formula  case  method  remark  +2/+1 thermodynamic transition level with respect to the VBM of bixbyite In2O3 [eV]
W on In's site with added H near the interface of amorphous Al2O3 on bixbyite In2O3(001)  0.9 Å into the bixbyite In2O3 from interface 1  TASK  one site in one model; a metastable level in HSE06; the passivant doesn't stay bonded at the defect; its depth differs with its charge; the same calculation in HSE06 missed its lab check  1.68